{"compound": "C16H18OS", "space_group": "P-1", "method": "r2SCAN+rVV10", "electron mass (at 16° from a) [m_e]": 1.1, "electron mass (at 5° from [1−11]) [m_e]": 2.9, "electron mass (at 26° from b) [m_e]": 34}
{"compound": "Sr6As2PTe", "space_group": "P2_1/c", "method": "HSE06", "theoretical band gap [eV]": 0.00}
{"compound": "ThCd2Sn", "space_group": "P4/mmm", "method": "r2SCAN", "width of hyperbolic range [eV]": 0.00, "mean interband ε2 from 800 to 2500 nm": 38}
{"compound": "Ti2Mn2Ir2GaGe", "space_group": "P-4m2", "method": "r2SCAN", "states at the Fermi level per eV per atom of its element (Ge 4p)": 0.098}
{"compound": "Rb3Ba2PaO6", "space_group": "C2/m", "method": "r2SCAN", "electron density of states mass [m_e]": 4.7, "effective density of conduction states at 300 K [per cm³]": 2.6e+20, "distance to the next conduction band [eV]": 0.15, "hole mass [m_e]": 2.2, "hole density of states mass [m_e]": 5.3, "effective density of valence states at 300 K [per cm³]": 3e+20}
{"compound": "EuPdSi3", "space_group": "I4mm", "method": "r2SCAN", "mean Bader basin volume (Eu) [Å³]": 18.4, "mean Bader basin volume (Pd) [Å³]": 20.9, "mean Bader basin volume (Si) [Å³]": 16.8}
{"compound": "PtP2", "space_group": "Pnnm", "method": "r2SCAN", "electron density of states mass [m_e]": 0.54, "effective density of conduction states at 300 K [per cm³]": 1e+19, "distance to the next conduction band [eV]": 0.00, "hole mass [m_e]": 0.21, "hole density of states mass [m_e]": 0.39, "effective density of valence states at 300 K [per cm³]": 6.2e+18}
{"compound": "CoHfCl6", "space_group": "C2/c", "method": "r2SCAN+U+rVV10", "electron mass (along b) [m_e]": 6.5, "electron mass (along a) [m_e]": 19}
{"compound": "MgAg4Ga", "space_group": "P4/mmm", "method": "r2SCAN", "mean interband ε2 from 800 to 2500 nm": 29}
{"compound": "RbMnO2", "space_group": "P-1", "method": "r2SCAN+U", "nearest neighbours (Mn–O) [Å]": 1.89, "nearest neighbours (Rb–O) [Å]": 2.76}
{"compound": "Sc4Ir3Zn", "space_group": "R-3m", "method": "r2SCAN", "interband ε2 (3 eV)": 8.1, "interband ε2 (5 eV)": 14}
{"compound": "MnNiSb2", "space_group": "P-3m1", "method": "r2SCAN", "width of hyperbolic range [eV]": 0.00, "mean interband ε2 from 800 to 2500 nm": 42}